Within HSE06 on r2SCAN geometries, an In atom (neighbours O at 2.07, 2.10, 2.18, 2.20 and 2.21 Å; nearest metal Zn at 2.98 Å; 4.49 Å from the defect) at an O vacancy (charge +1; the missing O was bonded to 1 In, 1 Ga and 2 Zn; nearest metals Ga at 1.8 Å, Zn at 1.9 Å, In at 2.5 Å, Zn at 2.8 Å and Ga at 3.6 Å) in InGaZnO₄ quenched into the amorphous state at 3 K ps⁻¹ (remark: a learned potential made the glass; it may ionize in a larger cell; this form is never the stable one in HSE06) is found to have a net s spin on the atom (in its PAW sphere) of 0.005 electrons, a net p spin on the atom (in its PAW sphere) of 0.003 electrons and a net d spin on the atom (in its PAW sphere) of 0.001 electrons.